DFT results

α-quartz SiO2 (space group P3221), Ga on Si's site, in its lowest form at each charge
functional: DD-r2SCAN
remark: not checked against measurements
V_rel (q = -1, EF = VBM): 9.8 Å^3
relaxation volume for q = -1, EF at the CBM: -10.8 Å^3
rate of change of the formation energy with equibiaxial tensile strain in (001), charge -1, Fermi level at the top of the valence band: -47 meV/%
strain sensitivity of the defect formation energy under [100] uniaxial tensile stress, signed minimum over orientations (q = -1, Fermi level at VBM): -30 meV/%
formation energy change per unit tensile strain under [100] uniaxial stress, highest value over orientations, q = -1, EF at the valence band maximum: -1 meV/%

alpha-quartz GeO2 (space group P3121), F on O's site next to a vacancy of O, in the lowest form on its migration path
functional: HSE06 hybrid DFT
remark: a rival form or path lies close; not checked against measurements
V_rel (q = +1, EF = VBM): -11.6 Å^3
relaxation volume for q = +1, EF at the CBM: -2.6 Å^3

diamond-cubic germanium (space group #227), monovacancy (Va_Ge), in its lowest form at each charge
functional: HSE06 hybrid DFT
remark: the spin is unsure
V_rel (q = -1, EF = VBM): -16.0 Å^3
relaxation volume for q = -1, EF at the CBM: -24.1 Å^3
rate of change of the formation energy with equibiaxial tensile strain in (001), charge -1, Fermi level at the top of the valence band: 94 meV/%
strain coefficient of the formation energy for uniaxial stress along [110], tension positive, charge state q = -1, EF = VBM: 46 meV/%

RhAl (space group Pm-3m), Rh vacancy
functional: r2SCAN meta-GGA
relaxation volume in a 108-site supercell: -4.2 Å^3

fcc iridium, interstitial H atom (Hᵢ), in the lowest form on its migration path
functional: DFT (PBEsol)
remark: this method missed its lab check
relaxation volume: 2.6 Å^3

silicon (space group #227), Ti solute atom at an Si lattice site, coherent TB on (111),, charge 0
functional: r2SCAN (VASP)
relaxation volume far from the fault: 9.3 Å^3

α-Al2O3 (space group R-3c), Si on Al's site next to a vacancy of O, in its lowest form at each charge
functional: HSE06 hybrid DFT
remark: not checked against measurements
V_rel (q = -2, EF = VBM): 12.7 Å^3
relaxation volume for q = -2, EF at the CBM: -3.7 Å^3

HfSiO4 (space group I41/amd), vacancy of Hf next to a vacancy of O, in its lowest form at each charge
functional: r2SCAN meta-GGA
remark: not checked against measurements
V_rel (q = -2, EF = VBM): 8.9 Å^3
relaxation volume for q = -2, EF at the CBM: 0.9 Å^3
rate of change of the formation energy with equibiaxial tensile strain in (001), charge -2, Fermi level at the top of the valence band: -92 meV/%
strain sensitivity of the defect formation energy under [100] uniaxial tensile stress, signed minimum over orientations (q = -2, Fermi level at VBM): -78 meV/%
formation energy change per unit tensile strain under [100] uniaxial stress, highest value over orientations, q = -2, EF at the valence band maximum: -9 meV/%